Calculated properties

[r²SCAN] InGaZnO4 (amorphous, low density, 5.53 g/cm³), O atom (bonded to 1 In, 1 Ga and 2 Zn; 3.19 Å from the defect) at an O vacancy (charge 0; the missing O was bonded to 2 In and 1 Ga; nearest metals Ga at 1.8 Å, In at 1.8 Å, In at 2.7 Å, Ga at 2.9 Å and Zn at 3.3 Å) (remark: such values missed their lab check; a learned potential made the glass): quadrupole coupling C_Q of ¹⁷O = -4.16 MHz, field-gradient asymmetry η = 0.43